First-principles data

When the aqueous equilibrium [La(H2O)9]³⁺ + C2O4²⁻ ⇌ [La(C2O4)(H2O)7]⁺ + 2 H2O (ligand, in any protonation state: oxalate) is calculated with r²SCAN-D4/SMD//B3LYP-D4 with no outer waters (remark: the same calculation in ωB97M-V/SMD missed its lab check; the method's mean absolute error on like measurements is 8.8 log units), the log10 of the stability constant at 25 °C is 12.3. When the aqueous equilibrium [Ga(H2O)6]³⁺ + C2H4O7P2⁴⁻ ⇌ [Ga(C2H5O7P2)(OH)(H2O)2]⁻ + 3 H2O (ligand, in any protonation state: 1-hydroxyethane-1,1-diphosphonate) is calculated with ωB97M-V/SMD//B3LYP-D4 with no outer waters (remark: this method missed its lab check; the method's mean absolute error on like measurements is 8.1 log units), the log10 of the stability constant at 25 °C is 51.4 and the standard reaction Gibbs energy at 25 °C is -293.2 kJ/mol. When the aqueous equilibrium [In(H2O)6]³⁺ + HO2⁻ ⇌ [In(HO2)(H2O)5]²⁺ + H2O (ligand, in any protonation state: peroxide) is calculated with ωB97M-V/SMD//B3LYP-D4 with 12 explicit outer waters (remark: this method missed its lab check; the method's mean absolute error on like measurements is 1.8 log units), the log10 of the stability constant at 25 °C is 7.1 and the standard reaction Gibbs energy at 25 °C is -40.6 kJ/mol. When the aqueous equilibrium [Ni(C2H7NO)(H2O)4]²⁺ + C2H7NO ⇌ [Ni(C2H7NO)2(H2O)2]²⁺ + 2 H2O (ligand, in any protonation state: ethanolamine) is calculated with r²SCAN-D4/SMD//B3LYP-D4 with 12 explicit outer waters (remark: the same calculation in ωB97M-V/SMD missed its lab check; the method's mean absolute error on like measurements is 1.9 log units), the log10 of the stability constant at 25 °C is 3.3. When the aqueous equilibrium [Bi(H2O)8]³⁺ + NH3 ⇌ [Bi(NH3)(H2O)7]³⁺ + H2O is calculated with r²SCAN-D4/SMD//B3LYP-D4 with 12 explicit outer waters (remark: the same calculation in ωB97M-V/SMD missed its lab check; the method's mean absolute error on like measurements is 1.9 log units), the log10 of the stability constant at 25 °C is 5.4. We ran PBE0-D3(BJ)/SMD//B3LYP-D4 with no outer waters on the ligand substitution [In(H2O)6]³⁺ + C6H12NO4⁻ → [In(C6H12NO4)(H2O)3]²⁺ + 3 H2O in water (ligand, in any protonation state: bicinate) (remark: the same calculation in ωB97M-V/SMD missed its lab check; the method's mean absolute error on like measurements is 8.8 log units) and found that its log10 of the stability constant at 25 °C is 21.7. We ran ωB97M-V/C-PCM//B3LYP-D4 with no outer waters on the displacement of 2 H2O from aqueous [Al(H2O)6]³⁺ by one C4H2O4²⁻ ion to form [Al(C4H2O4)(H2O)4]⁺ (ligand, in any protonation state: maleate) (remark: the same calculation in ωB97M-V/SMD missed its lab check) and found that its log10 of the stability constant at 25 °C is 34.2. We ran ωB97M-V/C-PCM//B3LYP-D4 with no outer waters on the displacement of 3 H2O from aqueous [Y(H2O)8]³⁺ by one C4H4O6²⁻ ion to form [Y(C4H4O6)(H2O)5]⁺ (ligand, in any protonation state: L-tartrate) (remark: the same calculation in ωB97M-V/SMD missed its lab check) and found that its log10 of the stability constant at 25 °C is 20.6. We ran ωB97M-V/SMD//B3LYP-D4 with no outer waters on the ligand substitution reaction [In(H2O)6]³⁺ + C2H3N3 → [In(C2H3N3)(H2O)5]³⁺ + H2O in water (ligand, in any protonation state: 1,2,3-triazole) (remark: this method missed its lab check; the method's mean absolute error on like measurements is 8.1 log units) and found that its log10 of the stability constant at 25 °C is 1.9 and its standard reaction Gibbs energy at 25 °C is -11.1 kJ/mol. When the aqueous equilibrium [Co(H2O)6]²⁺ + CHO2⁻ ⇌ [Co(CHO2)(H2O)5]⁺ + H2O (ligand, in any protonation state: formate) is calculated with r²SCAN-D4/SMD//B3LYP-D4 with no outer waters (remark: the same calculation in ωB97M-V/SMD missed its lab check; the method's mean absolute error on like measurements is 8.8 log units), the log10 of the stability constant at 25 °C is 7.1. We ran PBE0-D3(BJ)/SMD//B3LYP-D4 with 12 explicit outer waters on the ligand substitution reaction [Cr(H2O)6]³⁺ + C6H5N3 → [Cr(C6H5N3)(H2O)5]³⁺ + H2O in water (ligand, in any protonation state: benzotriazole) (remark: the same calculation in ωB97M-V/SMD missed its lab check; the method's mean absolute error on like measurements is 2.2 log units) and found that its log10 of the stability constant at 25 °C is 1.0. When the solution-phase equilibrium C2H7NO + [Hg(H2O)6]²⁺ ⇌ [Hg(C2H7NO)(H2O)3]²⁺ + 3 H2O (solvent: water) (ligand, in any protonation state: ethanolamine) is calculated with ωB97M-V/SMD//B3LYP-D4 with 12 explicit outer waters (remark: this method missed its lab check; the method's mean absolute error on like measurements is 1.8 log units), the log10 of the stability constant at 25 °C is 8.5 and the standard reaction Gibbs energy at 25 °C is -48.7 kJ/mol.